DFT results

DFT-HSE06 predicts that Ba2 O1 Te1 [No. 123] (remark: doubtful: it includes the strain energy of another functional's geometry) has an energy of mixing from BaO and BaTe in the Fm-3m structure of 553.6 meV/atom.

PET-OMAD-S (machine-learned potential) gives Ba4Te3O [Pm-3m] (remark: doubtful: the cell and its end members may not have kept one structure) an energy of mixing from BaO and BaTe in the Fm-3m structure of 311.0 meV/atom.